Simulation summary

| Formula | Space group | Case | Method | Remark | Result |
|---|---|---|---|---|---|
| monoclinic CuAl3 | C2/m, monoclinic | - | PBEsol | - | density of states within about 0.2 eV of the Fermi energy 0.338 states/eV per atom; mean magnitude of the group velocity on the Fermi surface 11.32 10⁵ m/s |
| orthorhombic Si3C | Imm2, orthorhombic | - | PBEsol | - | density of states within about 0.2 eV of the Fermi energy 0.147 states/eV per atom |
| (001)-oriented bcc Fe surface | - | 5.7 Å film | PBE | - | density of states within about 0.2 eV of the Fermi energy 1.365 states/eV per atom; spin polarization near the Fermi level -66.89 %; largest local spin magnetic moment μ_spin 2.924 μB |
| Fe3Ni2 | C2/m | (100) surface, 11.3 Å film | LDA | doubtful: the cells may differ in a second way, such as a distortion that only some of them made, so their differences needn't come from the stated change | density of states within about 0.2 eV of the Fermi energy 0.927 states/eV per atom; spin polarization near the Fermi level -57.96 %; largest local spin magnetic moment μ_spin 2.725 μB |
| Ag | - | slab cut parallel to the (0001) plane, about 10 Å thick, with In for the outermost Ag | PBEsol | doubtful | density of states within about 0.2 eV of the Fermi energy 0.380 states/eV per atom |
| PbSiGe2 | R3m | (11-20) surface, 8.3 Å film | PBE | doubtful | density of states within about 0.2 eV of the Fermi energy 0.231 states/eV per atom |
| AuCuSn2 | Pnnm | (001) surface, 6.4 Å film | LDA | - | density of states within about 0.2 eV of the Fermi energy 0.659 states/eV per atom |
| SiC | P63/mmc | (10-10) surface, 9.9 Å film | PBE+rVV10L | - | density of states within about 0.2 eV of the Fermi energy 0.414 states/eV per atom |
| (100)-oriented B27 TiSi surface | - | 6.4 Å film | LDA | - | density of states within about 0.2 eV of the Fermi energy 0.574 states/eV per atom |
| ZrTiSi2 | - | slab cut parallel to the (100) plane, about 7 Å thick (on the ordered crystal's own axes) | PBE | - | density of states within about 0.2 eV of the Fermi energy 0.604 states/eV per atom |
| (110)-oriented monoclinic Hf4ZrC5 surface | C2/m, monoclinic | 9.3 Å film | PBEsol | - | density of states within about 0.2 eV of the Fermi energy 0.243 states/eV per atom |
| 1T-TaS2 | P-3m1, trigonal | ultrathin sheet, 3 layers | PBE+D3(BJ) | - | density of states within about 0.2 eV of the Fermi energy 0.489 states/eV per atom |
| (10-10)-oriented hcp Cu surface | - | 10.9 Å film | PBE | - | density of states within about 0.2 eV of the Fermi energy 0.342 states/eV per atom |
| monoclinic Hf2Te3S3 | Pm, monoclinic | ultrathin sheet, 3 layers | PBE+D3(BJ) | - | density of states within about 0.2 eV of the Fermi energy 0.186 states/eV per atom |
| WMo | - | slab cut parallel to the (001) plane, about 13 Å thick ({110} on the underlying cubic axes), with Ta for the outermost Mo | PBEsol+SOC | doubtful: the average over energy may be far from the value at the Fermi level itself, and can even change the other way | density of states within about 0.2 eV of the Fermi energy 0.697 states/eV per atom |
| C11b MoSi2 | - | - | vdW-DF-cx | - | density of states within about 0.2 eV of the Fermi energy 0.084 states/eV per atom |